compound & system & functional & remark & log10 of the net rate per site in s⁻¹, ignoring competing reactions (150 °C) & log10 of the net rate per site in s⁻¹, ignoring competing reactions (250 °C) & log10 of the net rate per site in s⁻¹, ignoring competing reactions (350 °C) \\
\hline
non-crystalline SiO2 with 4.1 surface OH groups per square nanometer & reaction O-H* + Hf(NO3)4 → O-Hf(NO3)3* + HNO3 at a full inhibitor layer of acetic acid (bound by AcOH + OH* → C2H3O2* + H2O; 3.4 per nm²), 10 Pa gas pressure, 1.45 nm² cell & transition-state theory on rev-vdW-DF2//r2SCAN+rVV10 & not checked against measurements; one patch of a glass that a learned potential made; the slab has a lower form; with estimated vibrations & -8.9 & -7.9 & -7.2 \\